Calculated properties

V2Ir3In (space group P4/mmm) was studied in HSE, where its DOS near EF (about ±0.4 eV) equals 0.694 states/eV per atom.
Within HSE, LiAsF6 (lithium hexafluoroarsenate) (space group Fm-3m) (on the lattice of LiPF6) is found to have a lowest optical phonon frequency at Γ (imaginary shown as negative) of -86.43 1/cm.
Within GAM, RbKLi2Te2 (space group P4mm) is found to have a heat of formation of -0.8 eV atom⁻¹.
Within r²SCAN, Zn2SbN3 (space group Cmc21) (on the lattice of Zn2PN3) is found to have an average nearest-neighbor distance ⟨dNN⟩ of 1.880 Å and a mean bond length between the Sb site and its 4 nearest neighbours of 1.907 Å.
Within GGA-PBEsol, BeZn3S2Se2 (space group Amm2) is found to have a mean high-frequency relative permittivity of 6.453 and a mean long-wavelength refractive index of 2.540.
Within GGA-PBEsol, Hf2VCN2 (space group Cm) (on the lattice of Nb2VCN2) is found to have a DOS near EF (about ±0.2 eV) of 0.667 states/eV per atom, a Drude plasma energy ħω_p averaged over directions of 2.841 eV and a mean ρ0 × λ over crystal directions of 13.22 10⁻¹⁶ Ω m².
Within r²SCAN, WC-type molybdenum monocarbide (+3% biaxial strain in the (10-10) plane) is found to have a DOS near EF (about ±0.2 eV) of 0.209 states/eV per atom, a mean Fermi velocity ⟨vF⟩ of 5.371 10⁵ m/s, an energy difference ΔE with respect to the unstrained lattice of 44.05 meV atom⁻¹ and a mean in-plane stress σ∥ (positive = tensile) of 21.70 GPa.
Within r²SCAN, Zn6STe5 (space group C222) is found to have an average volume per atom of 27 Å³/atom.
cubic perovskite strontium ferrate(IV) (space group Pm-3m) (+1.5% uniaxial strain along [001]) was studied in GGA-PBEsol, where its lowest optical phonon frequency at Γ (imaginary shown as negative) equals 160.5 1/cm.
Within rigid-ion Morse (force field), akimotoite (MgSiO3) (space group R-3) (+4.5% shear strain between [11-20] and [0001]) is found to have a lowest optical phonon frequency at Γ (imaginary shown as negative) of 187.8 1/cm.
Within r²SCAN, K3Hf2ZrTe6 (space group Cm) is found to have an average distance between Zr and its 6 nearest neighbours of 2.960 Å and an average distance between Hf and its 6 nearest neighbours of 2.926 Å.
ZrSc (space group Pmma) (3 + 3 superlattice) was studied in HISS, where its computed band gap equals 0.0 eV.
Experiment gives MoSi2 (tetragonal, I4/mmm) a formation enthalpy of -131.8 kJ/mol, or -0.4553 eV/atom (298 K). Within RPA@PBEsol, MoSi2 (space group P4/mmm) (remark: doubtful: it includes the strain energy of another functional's geometry) is found to have a heat of formation of 0.0 eV atom⁻¹.
BaSr2Zn (space group P4/mmm) was studied in HSE, where its computed band gap equals 0.0 eV.
Al2CS (space group P-4m2) was studied in B3LYP, where its computed band gap equals 1.9 eV.
Within B3LYP, strontiofluorite (strontium fluoride) is found to have a computed band gap of 9.2 eV.